Simulation summary

Calculations on the Ge_Al–V_Al pair in alpha-alumina (R-3c) (charge -1, spin 1/2, about C1 symmetry, nucleus: Al with 6 O at 1.83 to 1.96 Å, 1.87 Å from the atom with the most spin) with HSE06 (remark: the isotropic part lacks core polarization) yield a principal ²⁷Al hyperfine value (smallest in size) of -21.9 MHz, a principal ²⁷Al hyperfine value (middle in size) of -25.2 MHz and a principal ²⁷Al hyperfine value (largest in size) of -26.1 MHz.
With HSE06, we obtain for the C_N–V_Al pair in wurtzite aluminum nitride (charge -1, spin 1/2, about Cs symmetry, nucleus: Al with 3 N at 1.87 to 1.92 Å and 1 C at 1.94 Å, 3.12 Å from the atom with the most spin) (remark: this charge is never the stable one; the isotropic part lacks core polarization) a principal ²⁷Al hyperfine value (smallest in size) of 2.68 MHz, a principal ²⁷Al hyperfine value (middle in size) of 3.84 MHz and a principal ²⁷Al hyperfine value (largest in size) of 4.38 MHz.